First-principles data

LiVTe2 (C2/m); r2SCAN meta-GGA; 3d orbital population per V atom (occupied states) 3.8; occupied V 3d band centre relative to E_F -1.52 eV; 5s orbital population per Te atom (occupied states) 1.8; occupied Te 5s band centre relative to E_F -11.08 eV; 5p orbital population per Te atom (occupied states) 4.7; occupied Te 5p band centre relative to E_F -2.71 eV